Simulation summary

Task: estimate the PBEsol result for D022 Ni3W (external pressure of 5 GPa).
Answer: density of electronic states g(E) within roughly 0.2 eV on either side of the Fermi level 0.662 states/eV per atom and average electron speed at the Fermi level 3.189 10⁵ m/s

Task: estimate the optB88-vdW result for AsAu2CuTe4 [I-42m].
Answer: density of electronic states g(E) within roughly 0.2 eV on either side of the Fermi level 0.508 states/eV per atom

Task: estimate the r²SCAN+D3(BJ) result for NbS4W2 [C2/m].
Answer: density of electronic states g(E) within roughly 0.2 eV on either side of the Fermi level 0.409 states/eV per atom

Q: What does r²SCAN give for LaAuZnAs2 [P3m1]?
A: The density of electronic states g(E) within roughly 0.2 eV on either side of the Fermi level is 0.045 states/eV per atom.

Task: estimate the r²SCAN result for Ge2NbSb2Zr [P4mm] (under biaxial strain of -3% in the (001) plane).
Answer: density of electronic states g(E) within roughly 0.2 eV on either side of the Fermi level 0.255 states/eV per atom, strain energy per atom 28.92 meV/atom and mean biaxial stress (tension positive) -7.918 GPa

Task: estimate the rSCAN result for ordered W0.25Mo0.75 [P4/nmm] (remark: doubtful).
Answer: density of electronic states g(E) within roughly 0.2 eV on either side of the Fermi level 0.475 states/eV per atom

Q: What does r²SCAN give for C2TaZr [Pmmn] (at the lattice parameters of TaNbC2)?
A: The density of electronic states g(E) within roughly 0.2 eV on either side of the Fermi level is 0.247 states/eV per atom.

Q: What does LDA (VWN) give for IrV5 [Cmmm]?
A: The density of electronic states g(E) within roughly 0.2 eV on either side of the Fermi level is 0.657 states/eV per atom.

Q: What does LDA give for BY2 [R-3m]?
A: The density of electronic states g(E) within roughly 0.2 eV on either side of the Fermi level is 1.772 states/eV per atom and the average electron speed at the Fermi level is 1.793 10⁵ m/s.

Q: What does PBEsol+SOC give for Al2Ga2N3Sb [Cmm2]?
A: The density of electronic states g(E) within roughly 0.2 eV on either side of the Fermi level is 0.306 states/eV per atom.

Task: estimate the PBEsol result for Ga3InPSb3 [Cm].
Answer: density of electronic states g(E) within roughly 0.2 eV on either side of the Fermi level 0.392 states/eV per atom

Task: estimate the mBEEF result for Cd2GeSiSr2 [P4mm].
Answer: density of electronic states g(E) within roughly 0.2 eV on either side of the Fermi level 0.169 states/eV per atom